DFT results

compound & space group & case & method & remark & result & experimental value \\
\hline
PbHg3TeSe3 & Cm & on the lattice of CdHg3TeSe3 & r²SCANh & - & computed electronic band gap 1.50 eV & - \\
HfNb2RuN4 & P3m1 & - & HSE06 & - & V/N 10.8 Å3/atom & - \\
Nb$_2$O$_5$ & No. 12 & ε_[100] = -0.8%, uniaxial & SOGGA11 & doubtful: it relaxed to a cell whose proportions differ from the given one's by over 8% & computed electronic band gap 2.87 eV & Nb2O5 (phase not stated): band gap = 3.4 eV (n-type) \\
Pb$_2$Nb$_2$O$_7$ & No. 36 & - & r²SCAN+rVV10 & - & average electron effective mass 1.22 mₑ & - \\
GaAl$_3$As$_4$ & No. 215 & under biaxial strain of +3% in the (001) plane, other dimensions fixed & r2SCAN & - & E$_{strained}$ − E$_{unstrained}$ 20.32 meV atom⁻¹; average in-plane stress (σ$_{xx}$ + σ$_{yy}$)/2 (tensile > 0) 4.506 GPa & - \\
AlNbO$_4$ & No. 119 & - & PBEsol & doubtful & average electron effective mass 0.53 mₑ & - \\
Nb$_5$Pd & No. 65 & - & r2SCAN & - & a-axis length 4.660 Å; cell parameter along the b axis 13.51 Å; lattice parameter c 3.319 Å; density ρ 9.072 g/cm^3; mean nearest-neighbour distance 2.788 Å; minimum distance from Nb to its nearest neighbors 2.759 Å & - \\
In$_4$Ga$_2$P$_3$As$_3$ & No. 156 & pressurized to 3 GPa & r2SCAN & without LO-TO splitting & highest Γ-point phonon frequency 382 1/cm & - \\
GaAlBP3 & C2221 & on the lattice of GaAlBAs3 & r2SCAN & - & computed electronic band gap 1.62 eV & - \\
ScInAlGaN$_4$ & No. 8 & - & HSE12s & doubtful: the cell and its end members may not have kept one structure & mixing enthalpy with respect to Cm ScInAl$_2$N$_4$ and Cm ScInGa$_2$N$_4$ 1.446 meV atom⁻¹ & - \\
Al$_4$P$_3$As & No. 38 & biaxially strained by -1.5% in the (010) plane & r2SCAN & - & maximum first-shell Al–neighbour separation r$_{max}$ 2.424 Å; ε$_{zz}$ (z normal to the (010) plane) 0.954 % & - \\
rammelsbergite (NiAs$_2$) & - & - & LDA & - & average DOS within approximately ±0.2 eV of the Fermi level 0.403 states/eV per atom & - \\
Sc$_3$AlO$_6$ & No. 148 & - & PBEsol & - & computed minimum direct energy gap 4.512 eV & - \\
Zr$_2$W$_3$Al & No. 166 & - & r²SCAN+SOC & - & V/N 18.1 Å3/atom & - \\
Au3Cu & P4/mmm & - & EAM (force field) & - & lowest optical phonon frequency at Γ (imaginary shown as negative) 63.87 1/cm & - \\
Ba$_2$PtO$_4$ & No. 65 & - & SG4 & - & reciprocal of the direction-averaged inverse hole effective mass 1.095 mₑ & - \\
AuInTe$_2$ & No. 1 & biaxially strained by -0.8% in the (001) plane & r2SCAN & without LO-TO splitting & highest Γ-point phonon frequency 192 1/cm & - \\
Sn$_3$S$_3$Se$_2$Te & No. 156 & - & r²SCAN+D3(BJ) & - & V/N 24.9 Å3/atom & - \\
Mo$_2$Ru & No. 139 & - & PBEsol & - & single-crystal elastic constant C13 236.7 GPa; single-crystal elastic constant C33 370.5 GPa; single-crystal elastic constant C44 81.46 GPa; Hill-averaged Poisson ratio 0.382; polycrystalline longitudinal elastic wave velocity v$_l$ 5.924 km/s; v$_t$ (polycrystal) 2.588 km/s & - \\
SiBr$_2$Cl & No. 12 & pressurized to 2 GPa & HSE06+D3 & - & maximum first-shell Cl–neighbour separation r$_{max}$ 2.025 Å; (V − V$_0$)/V$_0$ -18.14 % & - \\
Mg4ZnO5 & I4/m & - & HSE06 & - & formation energy from the elements -2.52 eV atom⁻¹ & - \\
BaCO$_3$ & No. 40 & keeping the SrCO$_3$ lattice & DD-r²SCANH & doubtful: a control may not isolate what it is meant to, or may not be quite as described & computed electronic band gap 7.92 eV & - \\
Zr$_3$AlC & No. 221 & keeping the Ti$_3$AlC lattice & PET-OMat-S (machine-learned potential) & - & lowest optical phonon frequency at Γ (imaginary shown as negative) 224.0 1/cm & - \\
Cd2HgZnS4 & P3m1 & - & AM05 & - & computed minimum direct energy gap 0.831 eV & - \\